Q: What does r²SCAN+rVV10 give for a gain peak (mostly the symmetric C-H stretch of CH3 bonded to C) in the infrared difference spectrum (after less before, reacting groups only, field normal to the surface, 20 cm-1 line width) of the step O-H* + Hf(MeCp)2Me(OMe) → O-Hf(MeCp)2(OMe)* + CH4 on alpha-cristobalite SiO2 (101) surface carrying 4.9 × 10¹⁴ single silanols/cm² (cell area 1.6 nm²) (remark: not checked against measurements; the product may have lower forms)?
A: The IR intensity increase ΔI per cell, as one line of the same peak height is 3.0 km/mol.

Q: What does rev-vdW-DF2 give for a 5-layer stack of BN in Ab Bc Ab Bc Ab stacking (stacking listed bottom to top, anions in uppercase) (remark: not checked against measurements)?
A: The in-plane lattice parameter a constrained to the monolayer value is 2.509 Å, the interlayer adhesion energy per interface is 21.32 meV/Å², the potential step (top vacuum minus bottom vacuum) is 0.0 mV and the out-of-plane 2D polarisation (positive upwards) is 0.000 pC/m.

Q: What does GGA-PBEsol give for the band of the C-H stretch of CH3 bonded to N (the 3rd highest in wavenumber of 3 such; 2 modes per cell) at the reacting site after the step N-H* + Hf(NEtMe)4 → N-Hf(NEtMe)3* + HNEtMe on AlN(10-10) surface with each top-layer Al capped by one NH2 and each top-layer N by one H (cell area 0.9 nm²) (remark: the product may have lower forms)?
A: The average length of the bonds undergoing the stretching vibration is 1.117 Å.

Q: What does DD-PBE0 give for a single H substituting for one O in amorphous In–Ga oxide of composition In:Ga = 3:1 (Fermi level at Ec, μ referenced to ½E[O2] and ½E[H2]) (remark: a learned potential made the glass; not checked against measurements)?
A: The standard deviation of the defect formation energy across sites (q = +1) is 0.38 eV.

Task: estimate the ωB97M-V//ωB97X-D3(BJ) result for SiFCl2Br → SiFCl2 + Br (gas phase) (remark: not checked against measurements).
Answer: bond strength (BDE, 0 K) 4.03 eV

Task: estimate the r²SCAN result for molecular O2 trapped interstitially in an amorphous In/Ga/Zn oxide, In:Ga:Zn = 2:1:3 (void-edge site that at charge 0 holds triplet O2 bound end-on to In, O–In = 2.63 Å, distal O not bonded to a metal, Fermi energy at the conduction band bottom, O2 gas as reference) (remark: a learned potential made the glass; not checked against measurements, and a related check on crystals missed; without dispersion; one site in one model).
Answer: defect formation energy, q = 0 1.33 eV, defect formation energy, q = -1 0.86 eV and defect formation energy, q = -2 0.48 eV

Task: estimate the ωB97M-V/SMD//B3LYP-D4 result for the first intermediate in the aqueous cleavage of the Sb-O bond of Sb(OH)2-OSb(OH)2 (a cluster model of the native oxide of a III-V compound of Sb) by F⁻ (3 further explicit waters, etchant at 1 mol/L, associative path; at this point: adduct).
Answer: WBI of the Sb–O bond to the leaving group 0.69, partial charge on the central Sb from IAO population analysis 1.59 e, IAO partial charge of the leaving oxygen atom -0.99 e and bond order (Wiberg) of the new Sb–F linkage 0.24

Task: estimate the ωB97M-V//ωB97X-D3(BJ) result for the gas-phase dissociation Si(NMe2)2(OiPr)⁺ → Si(NMe2)2⁺ + OiPr (remark: not checked against measurements).
Answer: dissociation energy (T = 0 K) 5.35 eV

Q: What does ωB97M-V//r²SCAN+rVV10 with a CCSD(T) cluster correction give for the etch step (*O)2(*SiH)SiF + HF(g) + H2O(g) → (*O)2SiF2 + *SiH2 + H2O(g) (HF breaking the Si-Si dimer bond, with H2O as the proton's relay; O inserted in two of its back bonds) on Si(100)-(2×1) surface with every surface dimer terminated by one H per atom (1.18 nm² surface cell) (remark: not checked against measurements)?
A: The joint adsorption energy of both molecules prior to reaction, with negative values for bound states is -0.73 eV, the E_rxn, isolated reactants to isolated products is -2.03 eV, the energy of reaction from the isolated reactants to the adsorbed products, without desorption is -2.26 eV and the desorption energy (E_des) of the gas-phase product is 0.23 eV.

Task: estimate the LAK on r²SCAN geometries result for a Ga atom (bonded to 5 O; 2.54 Å from the defect) at interstitial H (charge +1; as a hydroxyl; nearest metals Ga at 2.5 Å, Ga at 2.5 Å, Zn at 2.6 Å, Zn at 2.9 Å and Ga at 3.1 Å) in amorphous Ga-Zn-O with Ga:Zn = 5:1 (remark: such values missed their lab check; a learned potential made the glass).
Answer: ⁷¹Ga quadrupole coupling constant (C_Q) 10.0 MHz

Task: estimate the HSE06-D3(BJ)//r²SCAN+rVV10 result for the reaction Al* + 3 F* + 2 SiCl4(g) → AlFCl2(g) + 2 SiFCl3(g) at the added Al atom (originally bonded to 5 F) on α-AlF3(01-12) with an added AlF3 monomer (1.92 nm² surface cell) (remark: r2SCAN+rVV10 missed its lab check on which materials etch).
Answer: overall reaction energy, normalised to the number of atoms removed 2.63 eV

Q: What does LAK on r²SCAN geometries give for an O atom (bonded to 4 In at 2.17 to 2.30 Å) in amorphous In-Ga-Zn oxide (In:Ga:Zn = 10:1:1) (defect-free, quenched sample 2) (remark: such values missed their lab check; a learned potential made the glass)?
A: The nuclear quadrupole coupling constant C_Q of ¹⁷O is 3.03 MHz.